Simulation summary

At the r2SCAN level, an O atom (bonded to 2 In and 2 Zn; 3.88 Å from the defect) at interstitial H (charge +1; as a hydroxyl; nearest metals In at 2.6 Å, In at 2.6 Å, In at 2.8 Å, Ga at 3.3 Å and In at 3.3 Å) in InGaZnO4 in the amorphous phase (remark: not checked against measurements; a learned potential made the glass; without the cell's charged background, about 0.2 eV higher per unit of positive charge; with the core hole its sign may differ) shows an initial-state chemical shift of the O 1s binding energy from its mean in the defect-free film of 0.78 eV and a defect-induced initial-state shift in the O 1s binding energy of the same atom of 0.19 eV.
According to r2SCAN, an O atom (bonded to 4 Ga; 2.65 Å from the defect) at interstitial H (charge -1; as H on metal; nearest metals Ga at 1.6 Å, Ga at 2.0 Å, Ga at 2.7 Å, Ga at 2.8 Å and Ga at 3.2 Å) in amorphous Ga2O3 (remark: not checked against measurements; a learned potential made the glass; usually not the lowest form at this charge; without the cell's charged background, about 0.2 eV higher per unit of positive charge; with the core hole its sign may differ) has an initial-state chemical shift of the O 1s binding energy from its mean in the defect-free film of 0.19 eV and a defect-induced initial-state shift in the O 1s binding energy of the same atom of 0.13 eV.
At the r2SCAN level, an O atom (bonded to 2 In and 2 Zn; 3.46 Å from the defect) at interstitial H (charge +1; as a hydroxyl; nearest metals Zn at 2.5 Å, Zn at 2.5 Å, In at 2.8 Å, In at 2.9 Å and In at 3.1 Å) in amorphous In-Zn-O with In:Zn = 1:1 (remark: not checked against measurements; a learned potential made the glass; without the cell's charged background, about 0.2 eV higher per unit of positive charge; with the core hole its sign may differ) shows an initial-state chemical shift of the O 1s binding energy from its mean in the defect-free film of 0.67 eV and a defect-induced initial-state shift in the O 1s binding energy of the same atom of 0.28 eV.
At the r2SCAN level, an O atom (bonded to 4 In; 3.42 Å from the defect) at an O vacancy (charge +2; the missing O was bonded to 3 In and 1 Zn; nearest metals In at 2.4 Å, In at 2.6 Å, Zn at 2.6 Å, In at 2.7 Å and In at 3.3 Å) in a-InGaZnO (In:Ga:Zn = 4:1:1) (remark: not checked against measurements; a learned potential made the glass; without the cell's charged background, about 0.2 eV higher per unit of positive charge; with the core hole its sign may differ) shows an initial-state chemical shift of the O 1s binding energy from its mean in the defect-free film of 0.47 eV and a defect-induced initial-state shift in the O 1s binding energy of the same atom of 0.10 eV.
At the r2SCAN level, an O atom (bonded to 1 In and 2 Ga; 4.00 Å from the defect) at an O vacancy holding one H (charge +1; as H on metal; the missing O was bonded to 2 In and 1 Ga; nearest metals In at 2.0 Å, In at 2.1 Å, Ga at 3.0 Å, In at 3.3 Å and Zn at 3.3 Å) in amorphous In-Ga-Zn oxide (In:Ga:Zn = 1:2:1) (remark: not checked against measurements; a learned potential made the glass; without the cell's charged background, about 0.2 eV higher per unit of positive charge; with the core hole its sign may differ) shows an initial-state chemical shift of the O 1s binding energy from its mean in the defect-free film of 0.07 eV and a defect-induced initial-state shift in the O 1s binding energy of the same atom of 0.09 eV.
At the r2SCAN level, an O atom (bonded to 4 Zn; 2.94 Å from the defect) at an O vacancy holding one H (charge +1; as H on metal; the missing O was bonded to 1 Ga and 3 Zn; nearest metals Ga at 1.8 Å, Zn at 1.9 Å, Zn at 2.4 Å, Zn at 3.0 Å and Zn at 3.2 Å) in amorphous Ga-Zn-O with Ga:Zn = 1:2 (remark: not checked against measurements; a learned potential made the glass; without the cell's charged background, about 0.2 eV higher per unit of positive charge; with the core hole its sign may differ) shows an initial-state chemical shift of the O 1s binding energy from its mean in the defect-free film of 0.11 eV and a defect-induced initial-state shift in the O 1s binding energy of the same atom of 0.18 eV.
At the r2SCAN level, an O atom (bonded to 4 Zn; 3.23 Å from the defect) at interstitial H (charge -1; as H on metal; nearest metals Zn at 1.6 Å, Zn at 1.7 Å, Zn at 2.7 Å, Zn at 2.7 Å and Zn at 2.8 Å) in amorphous In-Zn oxide (In:Zn = 1:5) (remark: not checked against measurements; a learned potential made the glass; usually not the lowest form at this charge; without the cell's charged background, about 0.2 eV higher per unit of positive charge; with the core hole its sign may differ) shows an initial-state chemical shift of the O 1s binding energy from its mean in the defect-free film of -0.27 eV and a defect-induced initial-state shift in the O 1s binding energy of the same atom of -0.01 eV.
According to r2SCAN, an O atom (bonded to 2 In and 1 Zn; 3.42 Å from the defect) at interstitial H (charge -1; as a hydroxyl; nearest metals Zn at 2.4 Å, Ga at 2.9 Å, In at 2.9 Å, In at 2.9 Å and In at 3.0 Å) in a-InGaZnO (In:Ga:Zn = 2:1:1) (remark: not checked against measurements; a learned potential made the glass; it may ionize in a larger cell; metals trap two of the electrons, and in HSE06 such forms are almost never as stable as charge +1; without the cell's charged background, about 0.2 eV higher per unit of positive charge; with the core hole its sign may differ) has an initial-state chemical shift of the O 1s binding energy from its mean in the defect-free film of -0.86 eV and a defect-induced initial-state shift in the O 1s binding energy of the same atom of -0.68 eV.
According to r2SCAN, an O atom (bonded to 3 In; 1.95 Å from the defect) at interstitial H (charge +1; as a hydroxyl; nearest metals In at 2.5 Å, In at 2.7 Å, Zn at 2.7 Å, In at 2.9 Å and In at 3.1 Å) in a-InGaZnO (In:Ga:Zn = 10:1:1) (remark: not checked against measurements; a learned potential made the glass; without the cell's charged background, about 0.2 eV higher per unit of positive charge; with the core hole its sign may differ) has an initial-state chemical shift of the O 1s binding energy from its mean in the defect-free film of -0.06 eV and a defect-induced initial-state shift in the O 1s binding energy of the same atom of 0.14 eV.
According to r2SCAN, an O atom (bonded to 1 In, 2 Ga and 1 Zn; 3.04 Å from the defect) at an O vacancy (charge 0; the missing O was bonded to 1 In, 1 Ga and 1 Zn; nearest metals Ga at 1.5 Å, Zn at 1.7 Å, In at 2.4 Å, Zn at 3.2 Å and In at 3.7 Å) in a-InGaZnO (In:Ga:Zn = 5:1:6) (remark: not checked against measurements; a learned potential made the glass; with the core hole its sign may differ) has an initial-state chemical shift of the O 1s binding energy from its mean in the defect-free film of 0.63 eV and a defect-induced initial-state shift in the O 1s binding energy of the same atom of -0.17 eV.
According to r2SCAN, an O atom (bonded to 3 In and 1 Zn; 2.92 Å from the defect) at an O vacancy holding one H (charge -1; as H on metal; the missing O was bonded to 2 Ga and 1 Zn; nearest metals Zn at 1.7 Å, Ga at 1.8 Å, Ga at 2.6 Å, Zn at 2.9 Å and In at 3.2 Å) in a-InGaZnO (In:Ga:Zn = 2:1:2) (remark: not checked against measurements; a learned potential made the glass; it may ionize in a larger cell; metals trap two of the electrons, and in HSE06 such forms are almost never as stable as charge +1; includes a lasting rearrangement of the glass; without the cell's charged background, about 0.2 eV higher per unit of positive charge; with the core hole its sign may differ) has an initial-state chemical shift of the O 1s binding energy from its mean in the defect-free film of 0.13 eV and a defect-induced initial-state shift in the O 1s binding energy of the same atom of -0.02 eV.
At the r2SCAN level, an O atom (bonded to 1 Ga and 3 Zn; 3.46 Å from the defect) at interstitial H (charge -1; as a hydroxyl; nearest metals Ga at 2.4 Å, Zn at 2.6 Å, In at 2.9 Å, Zn at 3.0 Å and Zn at 3.0 Å) in a-InGaZnO (In:Ga:Zn = 1:3:2) (remark: not checked against measurements; a learned potential made the glass; metals trap two of the electrons, and in HSE06 such forms are almost never as stable as charge +1; includes a lasting rearrangement of the glass; without the cell's charged background, about 0.2 eV higher per unit of positive charge; with the core hole its sign may differ) shows an initial-state chemical shift of the O 1s binding energy from its mean in the defect-free film of 0.16 eV and a defect-induced initial-state shift in the O 1s binding energy of the same atom of 0.04 eV.
According to r2SCAN, an O atom (bonded to 2 In and 2 Zn; 3.15 Å from the defect) at an O vacancy holding one H (charge -1; as H on metal; the missing O was bonded to 2 In and 2 Zn; nearest metals Zn at 1.6 Å, In at 1.9 Å, Zn at 2.3 Å, In at 2.8 Å and Zn at 3.5 Å) in a-InGaZnO (In:Ga:Zn = 1:1:2) (remark: not checked against measurements; a learned potential made the glass; metals trap two of the electrons, and in HSE06 such forms are almost never as stable as charge +1; without the cell's charged background, about 0.2 eV higher per unit of positive charge; with the core hole its sign may differ) has an initial-state chemical shift of the O 1s binding energy from its mean in the defect-free film of 0.25 eV and a defect-induced initial-state shift in the O 1s binding energy of the same atom of 0.05 eV.
According to r2SCAN, an O atom (bonded to 2 In and 2 Ga; 3.37 Å from the defect) at an O vacancy holding one H (charge +1; as H on metal; the missing O was bonded to 3 In and 1 Ga; nearest metals Ga at 1.9 Å, In at 2.2 Å, In at 2.5 Å, In at 2.8 Å and In at 3.2 Å) in amorphous In-Ga-O with In:Ga = 1:1 (remark: not checked against measurements; a learned potential made the glass; without the cell's charged background, about 0.2 eV higher per unit of positive charge; with the core hole its sign may differ) has an initial-state chemical shift of the O 1s binding energy from its mean in the defect-free film of -0.09 eV and a defect-induced initial-state shift in the O 1s binding energy of the same atom of 0.09 eV.
At the r2SCAN level, an O atom (bonded to 1 In, 1 Ga and 2 Zn; 2.90 Å from the defect) at interstitial H (charge -1; as a hydroxyl; nearest metals Zn at 2.3 Å, Zn at 2.5 Å, In at 2.8 Å, In at 2.8 Å and Zn at 2.9 Å) in a-InGaZnO (In:Ga:Zn = 3:1:2) (remark: not checked against measurements; a learned potential made the glass; it may ionize in a larger cell; metals trap two of the electrons, and in HSE06 such forms are almost never as stable as charge +1; without the cell's charged background, about 0.2 eV higher per unit of positive charge; with the core hole its sign may differ) shows an initial-state chemical shift of the O 1s binding energy from its mean in the defect-free film of 0.44 eV and a defect-induced initial-state shift in the O 1s binding energy of the same atom of 0.06 eV.
At the r2SCAN level, an O atom (bonded to 4 In; 2.67 Å from the defect) at interstitial H (charge -1; as H on metal; nearest metals In at 2.0 Å, In at 2.0 Å, In at 2.7 Å, In at 3.1 Å and In at 3.2 Å) in amorphous In-Zn-O with In:Zn = 5:1 (remark: not checked against measurements; a learned potential made the glass; usually not the lowest form at this charge; includes a lasting rearrangement of the glass; without the cell's charged background, about 0.2 eV higher per unit of positive charge; with the core hole its sign may differ) shows an initial-state chemical shift of the O 1s binding energy from its mean in the defect-free film of -0.28 eV and a defect-induced initial-state shift in the O 1s binding energy of the same atom of -0.09 eV.
According to r2SCAN, an O atom (bonded to 1 Ga and 2 Zn; 3.17 Å from the defect) at an O vacancy (charge 0; the missing O was bonded to 1 Ga and 2 Zn; nearest metals Ga at 1.4 Å, Zn at 1.6 Å, Zn at 2.2 Å, Ga at 3.1 Å and Ga at 3.5 Å) in amorphous Ga-Zn-O with Ga:Zn = 1:1 (remark: not checked against measurements; a learned potential made the glass; with the core hole its sign may differ) has an initial-state chemical shift of the O 1s binding energy from its mean in the defect-free film of -0.55 eV and a defect-induced initial-state shift in the O 1s binding energy of the same atom of -0.20 eV.
At the r2SCAN level, an O atom (bonded to 1 In and 3 Zn; 3.92 Å from the defect) at interstitial H (charge +1; as a hydroxyl; nearest metals Zn at 2.5 Å, Zn at 2.5 Å, In at 2.7 Å, Ga at 2.9 Å and Zn at 3.0 Å) in a-InGaZnO (In:Ga:Zn = 1:3:6) (remark: not checked against measurements; a learned potential made the glass; the structure isn't a minimum in HSE06; without the cell's charged background, about 0.2 eV higher per unit of positive charge; with the core hole its sign may differ) shows an initial-state chemical shift of the O 1s binding energy from its mean in the defect-free film of -0.56 eV and a defect-induced initial-state shift in the O 1s binding energy of the same atom of 0.11 eV.
According to r2SCAN, an O atom (bonded to 1 In, 1 Ga and 1 Zn; 3.19 Å from the defect) at an O vacancy holding two H (charge +2; as one H on metal and a hydroxyl; the missing O was bonded to 2 In and 1 Zn; nearest metals In at 1.9 Å, Zn at 2.3 Å, In at 2.6 Å, Ga at 2.9 Å and Ga at 3.3 Å) in amorphous In-Ga-Zn oxide (In:Ga:Zn = 3:2:1) (remark: not checked against measurements; a learned potential made the glass; without the cell's charged background, about 0.2 eV higher per unit of positive charge; with the core hole its sign may differ) has an initial-state chemical shift of the O 1s binding energy from its mean in the defect-free film of -0.23 eV and a defect-induced initial-state shift in the O 1s binding energy of the same atom of 0.17 eV.
According to r2SCAN, an O atom (bonded to 1 In and 3 Zn; 3.77 Å from the defect) at interstitial H (charge +1; as a hydroxyl; nearest metals Zn at 2.5 Å, In at 2.6 Å, Ga at 2.7 Å, In at 2.8 Å and Zn at 2.9 Å) in a-InGaZnO (In:Ga:Zn = 1:1:4) (remark: not checked against measurements; a learned potential made the glass; without the cell's charged background, about 0.2 eV higher per unit of positive charge; with the core hole its sign may differ) has an initial-state chemical shift of the O 1s binding energy from its mean in the defect-free film of -0.34 eV and a defect-induced initial-state shift in the O 1s binding energy of the same atom of -0.11 eV.
According to r2SCAN, an O atom (neighbours In at 2.01 Å (which has 5 O), In at 2.07 Å (5 O), In at 2.08 Å (6 O); 2.83 Å from the defect) at an O vacancy (charge 0; the missing O was bonded to 3 In; nearest metals In at 1.7 Å, In at 1.8 Å, In at 2.2 Å, In at 3.2 Å and Ga at 3.6 Å) in a-InGaZnO (In:Ga:Zn = 3:1:1) (remark: not checked against measurements; a learned potential made the glass; with the core hole its sign may differ) has an initial-state chemical shift of the O 1s binding energy from its mean in the defect-free film of -0.41 eV and a defect-induced initial-state shift in the O 1s binding energy of the same atom of 0.26 eV.
At the r2SCAN level, an O atom (bonded to 1 In and 3 Zn; 2.94 Å from the defect) at an O vacancy holding one H (charge -1; as H on metal; the missing O was bonded to 3 In and 1 Zn; nearest metals In at 1.7 Å, Zn at 2.0 Å, Zn at 2.2 Å, Zn at 2.7 Å and Zn at 3.0 Å) in amorphous In-Zn-O with In:Zn = 1:3 (remark: not checked against measurements; a learned potential made the glass; it may ionize in a larger cell; metals trap two of the electrons, and in HSE06 such forms are almost never as stable as charge +1; without the cell's charged background, about 0.2 eV higher per unit of positive charge; with the core hole its sign may differ) shows an initial-state chemical shift of the O 1s binding energy from its mean in the defect-free film of -0.11 eV and a defect-induced initial-state shift in the O 1s binding energy of the same atom of -0.13 eV.
According to r2SCAN, an O atom (bonded to 1 In, 1 Ga and 1 Zn; 3.82 Å from the defect) at an O vacancy (charge +2; the missing O was bonded to 2 Ga and 1 Zn; nearest metals Zn at 1.6 Å, Ga at 2.4 Å, Ga at 2.7 Å, Zn at 3.5 Å and Ga at 3.5 Å) in amorphous In-Ga-Zn oxide (In:Ga:Zn = 2:3:1) (remark: not checked against measurements; a learned potential made the glass; without the cell's charged background, about 0.2 eV higher per unit of positive charge; with the core hole its sign may differ) has an initial-state chemical shift of the O 1s binding energy from its mean in the defect-free film of -0.47 eV and a defect-induced initial-state shift in the O 1s binding energy of the same atom of -0.08 eV.
At the r2SCAN level, an O atom (bonded to 2 In and 1 Ga; 3.03 Å from the defect) at interstitial H (charge +1; as a hydroxyl; nearest metals Ga at 2.5 Å, In at 2.6 Å, In at 2.6 Å, In at 2.9 Å and In at 2.9 Å) in amorphous In-Ga-O with In:Ga = 1:2 (remark: not checked against measurements; a learned potential made the glass; includes a lasting rearrangement of the glass; without the cell's charged background, about 0.2 eV higher per unit of positive charge; with the core hole its sign may differ) shows an initial-state chemical shift of the O 1s binding energy from its mean in the defect-free film of 0.36 eV and a defect-induced initial-state shift in the O 1s binding energy of the same atom of 0.13 eV.